First-principles data

hexagonal La2O3 in P-3m1, Zr_La–F_O center, charge +1, spin 1/2, on the O site with 6 La at a mean 2.73 Å, about C1 symmetry, nucleus: La with 7 O at 2.34 to 2.78 Å, 6.39 Å from the atom with the most spin
functional: HSE06 hybrid DFT
remark: hardly checked against measurements for such a metal; the isotropic part lacks core polarization
eigenvalue of the ¹³⁹La hyperfine interaction tensor with the smallest absolute value: 12.7 MHz
middle eigenvalue of the ¹³⁹La hyperfine interaction tensor (ordered by absolute value): 13.3 MHz
principal ¹³⁹La hyperfine coupling of largest magnitude: 13.4 MHz

γ-TiAl(110), Al termination, with F in a subsurface interstitial site, indices of the four-atom cell, the most weakly bound atom of an adsorbed layer of 10.2 F atoms/nm² (7 per cell), with the others left on the surface, most stable site up to 2.15 Å deep
functional: rev-vdW-DF2
remark: this method missed its lab check on pure metals; metastable, as a structure with another adatom moved lies lower
relative energy (on-surface fluorine taken as zero): 2.34 eV

clean Re(0001), ordered monolayer of the thiol C6H6S (R-SH → RS* + ½ H2, R = phenyl), coverage 4.36 molecules nm⁻², 2 per surface cell
functional: r²SCAN+rVV10 on rev-vdW-DF2 geometries
remark: this kind of calculation missed its lab check; such changes were mostly too negative
coating-induced work function change: -1.79 eV

the reaction Ru(acac)2(CO)2* → Ru(CH3C(O)CHC(CH2)O)(acac)(CO)2* + H* on Ru(10-15) precovered with 10.6 B per nm², 1.69 nm² cell, acac: acetylacetonate
functional: RPBE//rev-vdW-DF2
remark: the search may have missed a lower arrangement of the layer
ETS relative to the gas-phase reactant: 0.61 eV